DFT results

Compound	System	Method	Remark	Result
P-6m2 NbN(10-10) on P42/mnm GeO2(100)	-	r²SCAN+rVV10	-	minimum distance across the interface d_min 2.05 angstrom; interfacial dipole energy -1.16 eV
hexagonal Nb2AlC (10-10) on tetragonal NbO2 (100)	-	r²SCAN+rVV10	this method failed a lab check: work of separation	ideal work of separation 1.42 J/m²
ZrN/Si (110)	-	r²SCAN with HSE06 band edges	this method failed its lab check	φBn 0.52 eV; φBp 0.60 eV
Te substituting for Ge at the NiGe(010)/Ge(001) interface	1.55×10¹⁴ atoms/cm²	HSE06 hybrid DFT	a lone dopant may differ; an idealized interface; the same calculation in r2SCAN failed its lab check	interface segregation energy E_seg with respect to bulk Ge -1.36 eV; energy of segregation to the interface from within NiGe -0.49 eV; partitioning energy (bulk NiGe minus bulk Ge) -0.87 eV